| crystal | symmetry | case | functional | remark | result |
|---|---|---|---|---|---|
| adlayer of atomic N on Si-terminated IrSi(011) (axes b < a < c) | - | slab area 1.57 × 10⁻¹⁴ cm² per cell | rev-vdW-DF2 | the surface itself rearranges; at best metastable in rev-vdW-DF2; the thin slab's top layer has slid | work function (10.2 per nm²) 5.65 eV; mean Bader charge per adsorbate (10.2 per nm²) -1.76 e; work function (11.4 per nm²) 5.38 eV; mean Bader charge per adsorbate (11.4 per nm²) -1.70 e |
| Ag | #225 | suspended 0.46 nm diameter [100]-oriented nanowire, 4 atoms per unit cell | PBEsol on rescaled r2SCAN geometries | this method missed its lab check on elements' work functions | work function 4.37 eV |
| coherently strained Ir on Os(0001) | - | 1-ML overlayer | r2SCAN+rVV10 | - | work function 5.56 eV; shortest distance from the first layer to substrate Os 2.66 Å; Bader charge per atom of the first layer -0.17 e; magnitude of the top layer's Hirshfeld spin moment per atom 0.00 μB; top layer's d-band centre relative to the Fermi level -2.41 eV |
| rhenium film strained to the in-plane lattice constant of bare cubic TaN(100) | - | 1-ML overlayer | r2SCAN+rVV10 | depends on the slab's thickness, as the crystal is unstable; includes a change of the substrate itself; a soft, vacancy-free slab, unlike the real crystal; the slab's layers can slide, which moves energies by 0.2 eV | work function 4.49 eV; shortest distance from the first layer to substrate N 2.05 Å; Bader charge per atom of the first layer -0.16 e; magnitude of the top layer's Hirshfeld spin moment per atom 0.00 μB; top layer's d-band centre relative to the Fermi level -0.48 eV |
| coherently strained Co on Rh(111) | - | 2 ML | r2SCAN+rVV10 | the slab's magnetism may be an artefact | work function 4.49 eV; shortest distance from the first layer to substrate Rh 2.57 Å; Bader charge per atom of the first layer 0.19 e; magnitude of the top layer's Hirshfeld spin moment per atom 1.95 μB; top layer's d-band centre relative to the Fermi level -1.72 eV |
| Co-Al compound CoAl | #221 | suspended 0.85 nm diameter [110]-oriented nanowire, 20 atoms per unit cell, composition Al10Co10 | RPBE on rescaled PBEsol geometries | this method missed its lab check on elements' work functions | work function 4.21 eV |
| coherently strained Pd on Re(0001) | - | 1-ML overlayer | r2SCAN+rVV10 | - | work function 4.62 eV; shortest distance from the first layer to substrate Re 2.71 Å; Bader charge per atom of the first layer -0.21 e; magnitude of the top layer's Hirshfeld spin moment per atom 0.00 μB; top layer's d-band centre relative to the Fermi level -2.52 eV |
| epitaxial Hf film lattice-matched in plane to bare Ti-terminated TiN(111) | - | 3 ML | r2SCAN+rVV10 | the slab's magnetism may be an artefact | work function 4.62 eV; shortest distance from the first layer to substrate Ti 3.07 Å; magnitude of the top layer's Hirshfeld spin moment per atom 0.52 μB; top layer's d-band centre relative to the Fermi level 1.73 eV |